Q: What does LDA give for HfIrYZn in F-43m?
A: The N(E) within ~0.2 eV of E_F is 0.625 states/eV per atom and the avg. Fermi velocity v_F is 3.447 10⁵ m/s.

Task: estimate the HSE06 result for ThCr2Si2-type As2LaNi2 (+1.5% isotropic strain within the (001) plane).
Answer: N(E) within ~0.2 eV of E_F 0.308 states/eV per atom, total energy per atom referenced to zero strain 4.716 meV/atom and mean in-plane stress σ_∥ (positive = tensile) 3.057 GPa

Task: estimate the r2SCAN+rVV10 result for BaO6PdSb in P312.
Answer: N(E) within ~0.2 eV of E_F 0.780 states/eV per atom

Q: What does SCAN give for NiRuTaW in Pmmm (lattice fixed to that of WMoRuNi)?
A: The N(E) within ~0.2 eV of E_F is 0.628 states/eV per atom, the avg. Fermi velocity v_F is 5.545 10⁵ m/s and the largest local spin magnetic moment μ_spin is 0.000 μB.

Task: estimate the optPBE-vdW result for Al2VZn in I-4m2.
Answer: N(E) within ~0.2 eV of E_F 0.587 states/eV per atom and avg. Fermi velocity v_F 3.198 10⁵ m/s

Q: What does vdW-DF3-opt1 give for Pt2Cu3 in R-3m?
A: The N(E) within ~0.2 eV of E_F is 0.374 states/eV per atom.

Q: What does LDA give for AgGaY2 in Fm-3m (lattice fixed to that of MgY2Ag)?
A: The N(E) within ~0.2 eV of E_F is 0.835 states/eV per atom and the avg. Fermi velocity v_F is 2.473 10⁵ m/s.

Task: estimate the revTPSS result for FeB-type titanium monosilicide in Pnma.
Answer: N(E) within ~0.2 eV of E_F 0.288 states/eV per atom

Task: estimate the PBEsol result for Mo3Pb in Pm-3n.
Answer: N(E) within ~0.2 eV of E_F 0.644 states/eV per atom, polycrystalline shear modulus in the Voigt-Reuss-Hill approximation 91.22 GPa, Hill-averaged Young's modulus 240.8 GPa, stiffness matrix element C11 381.8 GPa, stiffness matrix element C12 143.2 GPa and stiffness matrix element C44 76.15 GPa

Task: estimate the BLYP result for Ag3CrSe4 in P-43m.
Answer: N(E) within ~0.2 eV of E_F 0.540 states/eV per atom, spin polarization ratio near the Fermi energy 53.72 % and largest local spin magnetic moment μ_spin 1.595 μB

Q: What does BEEF-vdW give for VP in I41md (on the lattice of WP)?
A: The N(E) within ~0.2 eV of E_F is 0.369 states/eV per atom and the avg. Fermi velocity v_F is 2.063 10⁵ m/s.

Q: What does r2SCAN+rVV10 give for Ni2Sn3 in P-3m1?
A: The N(E) within ~0.2 eV of E_F is 0.507 states/eV per atom.

Q: What does WC give for CaLi2Pt in P4/mmm (lattice fixed to that of CaPtAu2)?
A: The N(E) within ~0.2 eV of E_F is 0.342 states/eV per atom.

Task: estimate the HSE06 result for Co2NiGe2 in R3m (at 12 GPa).
Answer: N(E) within ~0.2 eV of E_F 0.314 states/eV per atom

Q: What does LDA give for CuMgZr in P4/nmm (lattice fixed to that of MgZrAg)?
A: The N(E) within ~0.2 eV of E_F is 0.481 states/eV per atom.

Task: estimate the HSEsol+SOC result for W3Ru in Pm-3n.
Answer: N(E) within ~0.2 eV of E_F 0.832 states/eV per atom

Task: estimate the r2SCAN result for GaRuZn in Pmmm (lattice fixed to that of MgRuGa).
Answer: N(E) within ~0.2 eV of E_F 0.509 states/eV per atom, avg. Fermi velocity v_F 5.545 10⁵ m/s, direction-averaged ω_p 5.539 eV and product of resistivity and electron mean free path, averaged over directions 11.62 10⁻¹⁶ Ω m²

Q: What does HSE06 give for B2ReV in Amm2?
A: The N(E) within ~0.2 eV of E_F is 0.356 states/eV per atom, the avg. Fermi velocity v_F is 6.002 10⁵ m/s, the polycrystalline shear modulus in the Voigt-Reuss-Hill approximation is 232.7 GPa, the Hill-averaged Young's modulus is 572.8 GPa, the Voigt-Reuss-Hill Poisson ratio ν_VRH is 0.231 and the longitudinal acoustic velocity (polycrystalline average) is 7.580 km s⁻¹.

Task: estimate the r2SCAN+SOC result for Al2In3P4Sb in R3m.
Answer: N(E) within ~0.2 eV of E_F 0.048 states/eV per atom

Task: estimate the LDA result for tetraindium tritelluride in R-3m (lattice fixed to that of Bi4Te3).
Answer: N(E) within ~0.2 eV of E_F 0.480 states/eV per atom

Q: What does r2SCAN give for NScV2 in Cmmm?
A: The N(E) within ~0.2 eV of E_F is 0.834 states/eV per atom, the avg. Fermi velocity v_F is 2.585 10⁵ m/s, the direction-averaged ω_p is 3.855 eV and the product of resistivity and electron mean free path, averaged over directions is 11.60 10⁻¹⁶ Ω m².

Q: What does LDA give for LaMgPd2Si in I-4m2 (lattice fixed to that of MgLaPd2Ga)?
A: The N(E) within ~0.2 eV of E_F is 0.725 states/eV per atom.

Task: estimate the r2SCAN-L result for BaRuRhP2 in I-4m2.
Answer: N(E) within ~0.2 eV of E_F 0.365 states/eV per atom

Q: What does HSE06 give for GaPtZr4 in I422?
A: The N(E) within ~0.2 eV of E_F is 0.784 states/eV per atom.